According to rev-vdW-DF2, a 3-atom Mo cluster on β-Si3N4(0001) with 6.0 Si-H and 6.0 NH per nm² (lowest form found, including any reaction with the surface) (remark: the same calculation in r2SCAN+rVV10 missed its lab check; it reacts with the surface, and a lower structure may well be missing) has an energy gain per atom on clustering of isolated adatoms (positive if clustering is favorable) of 2.92 eV, a formation energy per atom with respect to bulk metal of 2.65 eV and an Eb/n relative to isolated gas-phase atoms (positive = bound) of 4.11 eV.

At the rev-vdW-DF2 level, a 4-atom Au cluster on hydroxylated α-Al2O3(0001), with 15.3 bridging OH per nm² (lowest form found, unreacted with the surface) (remark: the same calculation in r2SCAN+rVV10 missed its lab check) shows an energy gain per atom on clustering of isolated adatoms (positive if clustering is favorable) of 1.29 eV, a formation energy per atom with respect to bulk metal of 1.26 eV, an Eb/n relative to isolated gas-phase atoms (positive = bound) of 2.11 eV and an energy required to break up into separate 2- and 2-atom clusters on the surface of 0.74 eV.